Calculated properties

Crystal & Space group & System & Method & Result \\
\hline
CrRhPtPd intermetallic & P4mm, No. 99 & +3% (100) biaxial strain, out-of-plane dimension fixed & PBEsol+DMFT & largest long-lived d-shell local moment in the paramagnetic state 2.363 μB; maximum instantaneous local moment of a d shell 3.016 μB \\
MnCo$_{2}$Al$_{3}$ intermetallic & P4/mmm, No. 123 & - & PBEsol+DMFT & largest long-lived d-shell local moment in the paramagnetic state 1.983 μB; maximum instantaneous local moment of a d shell 2.579 μB \\
Mn$_{3}$FeAl$_{4}$ intermetallic & P4/mmm, No. 123 & -4.5% strain along the [001] axis, no transverse cell relaxation & PBEsol+DMFT & largest long-lived d-shell local moment in the paramagnetic state 1.952 μB; maximum instantaneous local moment of a d shell 2.547 μB \\
magnesium lanthanum iron sulfide (MgLa$_{2}$FeS$_{6}$) & R-3, No. 148 & - & PBEsol+DMFT & largest long-lived d-shell local moment in the paramagnetic state 2.184 μB; maximum instantaneous local moment of a d shell 2.520 μB \\
VAu6Cu & P4/mmm & - & PBEsol+DMFT & largest long-lived d-shell local moment in the paramagnetic state 3.239 μB; maximum instantaneous local moment of a d shell 3.416 μB \\
NiGeF$_{4}$ & C2/c, No. 15 & - & PBEsol+DMFT & largest long-lived d-shell local moment in the paramagnetic state 1.932 μB; maximum instantaneous local moment of a d shell 1.949 μB \\
titanium manganese cadmium carbide (Ti$_{2}$MnCdC) & P4/mmm, No. 123 & - & PBEsol+DMFT & largest long-lived d-shell local moment in the paramagnetic state 0.655 μB; maximum instantaneous local moment of a d shell 2.092 μB; mass enhancement factor 1.440 \\
Mn2STe & Pmc21 & on the lattice of Mg2STe & PBEsol+DMFT & largest long-lived d-shell local moment in the paramagnetic state 4.456 μB; maximum instantaneous local moment of a d shell 4.501 μB \\
ScV$_{2}$ intermetallic & P6/mmm, No. 191 & +1% isotropic strain within the (0001) plane & PBEsol+DMFT & largest long-lived d-shell local moment in the paramagnetic state 0.370 μB; maximum instantaneous local moment of a d shell 2.000 μB; mass enhancement factor 1.353 \\
Fe6CGe2 & P-62m & - & PBEsol+DMFT & largest long-lived d-shell local moment in the paramagnetic state 1.516 μB; maximum instantaneous local moment of a d shell 2.139 μB; mass enhancement factor 3.336 \\
TiNi6Bi & P4/mmm & - & PBEsol+DMFT & largest long-lived d-shell local moment in the paramagnetic state 0.068 μB; maximum instantaneous local moment of a d shell 1.600 μB; mass enhancement factor 1.384 \\
FePtPdMn & I-4m2 & - & PBEsol+DMFT & largest long-lived d-shell local moment in the paramagnetic state 3.756 μB; maximum instantaneous local moment of a d shell 3.885 μB \\
Co$_{6}$AgAl$_{2}$ intermetallic & Fmmm, No. 69 & - & PBEsol+DMFT & largest long-lived d-shell local moment in the paramagnetic state 0.763 μB; maximum instantaneous local moment of a d shell 1.573 μB; mass enhancement factor 2.110 \\
niobium vanadium germanide (NbV$_{2}$Ge) & Ama2, No. 40 & - & PBEsol+DMFT & largest long-lived d-shell local moment in the paramagnetic state 0.413 μB; maximum instantaneous local moment of a d shell 1.924 μB; mass enhancement factor 1.317 \\
1T-NbSe2 & P-3m1 & +2.4% uniaxial strain along [1-100], other dimensions held & PBEsol+DMFT & largest long-lived d-shell local moment in the paramagnetic state 0.176 μB; maximum instantaneous local moment of a d shell 1.708 μB; mass enhancement factor 1.135 \\
TiMnCo$_{4}$Sn$_{2}$ intermetallic & P4/nmm, No. 129 & - & PBEsol+DMFT & largest long-lived d-shell local moment in the paramagnetic state 3.554 μB; maximum instantaneous local moment of a d shell 3.704 μB \\